First-principles data

Y₃SbSe₂ (Immm, #71), in the Y₃SbTe₂ lattice
functional: HSEsol
calculated Eg: 0.0 eV

Pb3Nb2O8 (R-3m), on the lattice of Ba3Nb2O8
functional: DFT-PBEsol
calculated Eg: 3.1 eV
lab value: unstrained Pb3Nb2O8 (phase not stated): band gap 2.72 eV

Pd₉Al₂In (Immm, #71)
functional: DFT (r2SCAN)
calculated Eg: 0.0 eV

Pd₃Ni₃CuAu₂In₃ (P1̄, #2)
functional: hybrid DFT (HSE06)
calculated Eg: 0.0 eV

Ti2Ru3IrAl2 (P4/mmm)
functional: hybrid DFT (HSE06)
calculated Eg: 0.0 eV

RbInSbH (P3m1, #156)
functional: WC
calculated Eg: 0.7 eV

Ba₂TiNbO₆ (Fm3̄m, #225), under an applied pressure of 6 GPa
functional: DFT (LDA)
calculated Eg: 0.0 eV

In₃Ga₂As₂Bi₃ (R3m, #160)
functional: hybrid DFT (HSE06)
calculated Eg: 0.0 eV

Mg₃CdSSeTe₂ (Cm, #8), under an applied pressure of 1 GPa
functional: DFT (r2SCAN)
calculated Eg: 2.1 eV

SrPt₂GaAl (I4̄m2, #119)
functional: hybrid DFT (HSE06)
calculated Eg: 0.0 eV

NbRuIrCo (Pmmm, #47), biaxially strained by -1.6% in the (001) plane
functional: r²SCAN+rVV10
calculated Eg: 0.0 eV

Mg₂Cd₃Se₅ (I4̄m2, #119), biaxially strained by +1% in the (001) plane
functional: TASK
calculated Eg: 2.9 eV

2H-gold, uniaxial [112̄0] strain of -1%
functional: hybrid DFT (HSE06)
calculated Eg: 0.0 eV
lab value: unstrained Au (Fm-3m): band gap 0 eV (a metal, no gap)

CaGaSi (Imma, #74)
functional: optB88-vdW
calculated Eg: 0.0 eV
lab value: CaGaSi (phase not stated): band gap 0 eV (a metal, no gap)

Y₃RuNi₂ (P4/mmm, #123), in the Y₃RuAu₂ lattice
functional: r²SCAN+rVV10
calculated Eg: 0.0 eV

YPd₂Al (P6₃/mmc, #194), shear strain of +2.25% between the [112̄0] and [11̄00] directions
functional: DFT (r2SCAN)
calculated Eg: 0.0 eV